DFT results

Compound; Symmetry; Method; Volume [Å³/atom]
Ir3Se2Te4; C2/m, #12; DFT (PBEsol); 22